DFT results

Within HISS+SOC, the (10-10) surface of Ti2RuAl3 [P63/mmc] (8.8 Å film) is found to have a density of states within about 0.2 eV of the Fermi energy of 0.619 states/eV per atom. Within r2SCAN+SOC, the (100) surface of Y3GeTe2 [Immm] (4.2 Å film) is found to have a density of states within about 0.2 eV of the Fermi energy of 0.608 states/eV per atom. Within rMS-RPBEl, MoPt [Pmma, no. 51] is found to have a density of states within about 0.2 eV of the Fermi energy of 0.666 states/eV per atom and a mean carrier speed at the Fermi energy of 3.890 10⁵ m/s. The (001) face of SrRhAs [P213, no. 198] (13.0 Å film) was studied in HISS, where its density of states within about 0.2 eV of the Fermi energy equals 0.337 states/eV per atom. Within r2SCAN, VMoSi [P-62m, no. 189] is found to have a density of states within about 0.2 eV of the Fermi energy of 0.446 states/eV per atom. Within r2SCAN+SOC, the (110) face of Nb2VAu [P4/mmm, no. 123] (6.8 Å film) is found to have a density of states within about 0.2 eV of the Fermi energy of 0.862 states/eV per atom. ordered Ta0.5Nb0.5Mo [P4/mmm, no. 123] was studied in HSE06, where its density of states within about 0.2 eV of the Fermi energy equals 0.536 states/eV per atom and its mean carrier speed at the Fermi energy equals 8.214 10⁵ m/s. Within r2SCAN+SOC, the (110) face of TaNbWRu [F-43m, no. 216] (6.7 Å film) (remark: doubtful) is found to have a density of states within about 0.2 eV of the Fermi energy of 0.910 states/eV per atom. The (010) face of Au4InSn2 [Pbam, no. 55] (10.4 Å film) was studied in LDA, where its density of states within about 0.2 eV of the Fermi energy equals 0.331 states/eV per atom. The (001) face of Al5Se8 [F-43m, no. 216] (15.6 Å film) was studied in PBEsol, where its density of states within about 0.2 eV of the Fermi energy equals 0.382 states/eV per atom. Within PBEsol, the (11-20) face of TiTa2NbMo4 [R-3m, no. 166] (11.3 Å film) is found to have a density of states within about 0.2 eV of the Fermi energy of 0.922 states/eV per atom. NdAgSn [P63mc, no. 186] was studied in v2-sregTM, where its density of states within about 0.2 eV of the Fermi energy equals 1.933 states/eV per atom, its spin polarisation of the electronic states near the Fermi level equals 79.44 % and its maximum spin magnetic moment on a single atom equals 3.066 Bohr magnetons. Within rev-vdW-DF2, the (100) face of YCoRuGe2 [I-4m2, no. 119] (8.1 Å film) is found to have a density of states within about 0.2 eV of the Fermi energy of 0.775 states/eV per atom. Within rev-vdW-DF2, the (10-10) surface of PdPtSb2 [P-3m1] (14.3 Å film) is found to have a density of states within about 0.2 eV of the Fermi energy of 0.412 states/eV per atom. The (11-20) face of MgV4AlC2 [P-6m2, no. 187] (5.8 Å film) was studied in PBEsol, where its density of states within about 0.2 eV of the Fermi energy equals 0.819 states/eV per atom. Within HSE06, MgLa2NbO6 [R-3, no. 148] is found to have a density of states within about 0.2 eV of the Fermi energy of 0.350 states/eV per atom. Tm2Au2In [P4/mbm, no. 127] was studied in LDA, where its density of states within about 0.2 eV of the Fermi energy equals 6.659 states/eV per atom, its spin polarisation of the electronic states near the Fermi level equals -91.84 % and its maximum spin magnetic moment on a single atom equals 1.281 Bohr magnetons. Within HSE06, the (100) face of WFePt2 [I4/mmm, no. 139] (7.5 Å film) is found to have a density of states within about 0.2 eV of the Fermi energy of 0.400 states/eV per atom, a spin polarisation of the electronic states near the Fermi level of -11.91 % and a maximum spin magnetic moment on a single atom of 3.350 Bohr magnetons. Within r2SCAN, Ca6Mg2O [Fm-3m] is found to have a density of states within about 0.2 eV of the Fermi energy of 0.723 states/eV per atom. Within HSE06, Co7Ga3 [C2/m, no. 12] is found to have a density of states within about 0.2 eV of the Fermi energy of 0.223 states/eV per atom, a spin polarisation of the electronic states near the Fermi level of 0.94 % and a maximum spin magnetic moment on a single atom of 2.249 Bohr magnetons. Within r2SCAN, the (110) face of RhPt3 [P4/mmm, no. 123] (7.8 Å film) (remark: doubtful) is found to have a density of states within about 0.2 eV of the Fermi energy of 1.696 states/eV per atom. CuAu5Sn4 [I4, no. 79] was studied in PBEsol, where its density of states within about 0.2 eV of the Fermi energy equals 0.426 states/eV per atom. The (010) face of NiGeP3 [Cc, no. 9] (10.6 Å film) was studied in PBEsol, where its density of states within about 0.2 eV of the Fermi energy equals 0.241 states/eV per atom. The (010) surface of SrY2Ni4Ga2 [C2/m] (6.1 Å film) was studied in HSE06, where its density of states within about 0.2 eV of the Fermi energy equals 0.555 states/eV per atom.